DFT results

Compound	Symmetry	Case	Theory	Atomic volume [Å³/atom]
CaAu2GeS2Se2	C2	+1.2% biaxial strain in the (100) plane	r²SCAN+D3(BJ)	24.7
NaBa2Fe2N3	C2/c	-	DFT (PBEsol)	17.1